Simulation summary

Compound, Space group, System, Functional, Remark, Result
α-quartz SiO2, P3221, "B on Si's site next to interstitial H, charge -1, spin 1/2, about C1 symmetry", PBEsol on HSE06 geometries, this charge is never the stable one, total spin population on the B atoms 0.00 electrons; total spin population on the H atoms 0.77 electrons; total spin population on the O atoms 0.21 electrons; total spin population on the Si atoms 0.01 electrons
Si, -, "chromium at an interstitial site paired with substitutional boron, charge 0, spin 5/2, about C3v symmetry", PBEsol on HSE06 geometries, -, total spin population on the B atoms 0.10 electrons; total spin population on the Cr atoms 3.10 electrons; total spin population on the Si atoms 1.79 electrons